With PBE0-D3(BJ), we obtain for the gas-phase reaction Al(iPr)3 + H2O → Al(iPr)2(OH) + C3H8 a transition-state imaginary wavenumber (magnitude) of 1095 cm⁻¹, a breaking O-H bond length in the transition state of 1.153 angstrom, a breaking Al-C bond length in the transition state of 2.131 angstrom, a d(C-H) of the forming bond in the transition state of 1.542 angstrom and a d(Al-O) of the forming bond in the transition state of 1.917 angstrom.

Calculations on the gas-phase reaction SiH3Cl → SiH2 + HCl with ωB97M-V yield a transition-state imaginary wavenumber (magnitude) of 752 cm⁻¹, a breaking Si-H bond length in the transition state of 1.762 angstrom, a breaking Si-Cl bond length in the transition state of 2.524 angstrom and a d(Cl-H) of the forming bond in the transition state of 1.447 angstrom.

Calculations on the gas-phase reaction MoMe6 + NH3 → MoMe5(NH2) + CH4 with PBE0-D3(BJ) yield a transition-state imaginary wavenumber (magnitude) of 1381 cm⁻¹, a breaking N-H bond length in the transition state of 1.354 angstrom, a breaking Mo-C bond length in the transition state of 2.523 angstrom, a d(C-H) of the forming bond in the transition state of 1.340 angstrom and a d(Mo-N) of the forming bond in the transition state of 2.175 angstrom.

Calculations on the gas-phase reaction Al(iPr)3 + HF → Al(iPr)2F + C3H8 with PBE0-D3(BJ) yield a transition-state imaginary wavenumber (magnitude) of 250 cm⁻¹, a breaking F-H bond length in the transition state of 1.010 angstrom, a breaking Al-C bond length in the transition state of 2.069 angstrom, a d(C-H) of the forming bond in the transition state of 1.700 angstrom and a d(Al-F) of the forming bond in the transition state of 2.051 angstrom.